Computed values

an O vacancy with added 2 H near the interface of HfO2 on Si(001), 0.3 Å into the amorphous HfO2 from interface 1, the upper (001) face of Si against HfO2 by DFT-HSE06 (remark: one site in one model; the defect moves or rebonds away from this site; a nearby site is lower; the passivant doesn't stay bonded at the defect; its depth differs with its charge; not checked against measurements) => binding energy (positive if bound) relative to 2 separate atoms of interstitial H 6.9 Å into the amorphous HfO2 (Fermi level at the VBM of Si) 0.13 eV, binding energy (positive if bound) relative to 2 separate atoms of interstitial H 6.9 Å into the amorphous HfO2 (Fermi level at mid-gap of Si) 0.13 eV